When scheelite-type CaWO4 (shear strain of +3.38% between the [110] and [001] directions) is calculated with hybrid DFT (HSE06), the theoretical smallest direct gap is 5.825 eV, the energy relative to the unstrained cell is 1.434 meV/atom and the shear stress is 1.029 GPa.
When NaLuBi2O6 [R3] is calculated with DD-RSH-CAM, the theoretical smallest direct gap is 2.301 eV.
We ran HSEsol on hexagonal NaCaAt3 [P63/mmc, #194] and found that its theoretical smallest direct gap is 2.411 eV.
We ran DFT (r2SCAN) on monoclinic bismuth oxide BiO2 [C2/c, #15] and found that its theoretical smallest direct gap is 1.746 eV. Measurements on BiO2 (C2/c) find an optical gap of 2.0 eV (monoclinic, powder, UV-Vis diffuse reflectance).
When CdHg3Te4 [R3m] (at 2 GPa) is calculated with HISS, the theoretical smallest direct gap is 0.672 eV.
When monoclinic potassium gallium selenide KGaSe2 [C2/c, #15] ((001) biaxial strain, ε = +1.6%) is calculated with hybrid DFT (HSE06), the theoretical smallest direct gap is 3.437 eV.
When rutile GeO2 (shear strain of +6.75% between the [001] and [110] directions) is calculated with MS1, the theoretical smallest direct gap is 2.158 eV. Measurements on unstrained GeO2 (rutile, P42/mnm) find a band gap of 4.68 eV.
We ran hybrid DFT (HSE06) on tetragonal lead tin selenide Pb6SnSe7 [I4/mmm, #139] and found that its theoretical smallest direct gap is 0.468 eV and its hole mass (harmonic mean over directions) is 0.149 m_e.